With r²SCAN+U, we obtain for BO$_9$V$_5$ (space group Cmc2$_1$, no. 36) a magnetic moment of 0.00 Bohr magnetons per atom.

Calculations on La2CoSnO6 (space group P21/c) with r²SCAN+U yield an energy above the hull (EAH) of 0.0 meV atom⁻¹, a ρ$_{calc}$ of 6.97 g/cc and a ΔH$_f$ (incl. SOC) of -2.792 eV per atom.